a mean-field microkinetic model on RPBE//rev-vdW-DF2 (worse than guessing on published processes) predicts that thermal ALD MoSi2 from MoO2Cl2 + Si3H8 (in that order) on Mo/Si-terminated tetragonal MoSi2(110) (doses: 10 Pa for 2 s then 100 Pa for 10 s, with 5 s purges) (remark: this model missed its lab check; some by-products' volatility is assumed; no growth of MoSi2, with solid SiO2 favoured; that may be false, as this functional puts deposition too far uphill) has a net Mo growth per cycle (100 °C) of 0.00 atoms/nm², a net Si growth per cycle (100 °C) of 0.00 atoms/nm², a net Mo growth per cycle (300 °C) of 0.00 atoms/nm² and a net Si growth per cycle (300 °C) of 0.00 atoms/nm².

a mean-field microkinetic model on r2SCAN+rVV10//rev-vdW-DF2 (worse than guessing on published processes) predicts that thermal ALD of Mo on Mo(111) using Mo(C6H6)2 and N2H4 (doses: 10 Pa for 2 s then 100 Pa for 10 s, with 5 s purges) (remark: this model missed its lab check; the model has no sink for the precursor's carbon, so any that stays limits growth; saturation is unsure, as dense layers rebuild the surface; no growth of Mo, with solid MoN favoured; that may be false, as this functional puts deposition too far uphill) has a net Mo growth per cycle (100 °C) of 0.00 atoms/nm².